| Formula | Case | Theory | Remark | C-13 Fermi contact hyperfine constant A_iso of the most spin-polarized atom, charge state -1 [MHz] |
|---|---|---|---|---|
| interstitial C near the SiO2/4H-SiC interfaces on both polar faces | 6.8 Å into 4H-SiC from interface 1 (Si-face (0001), SiO2/4H-SiC), 1 C + 2 Si bonds at q = +2, 1 C + 3 Si bonds at q = -2 | HSE06 | one site in one model; this method missed its lab check | 54.9 |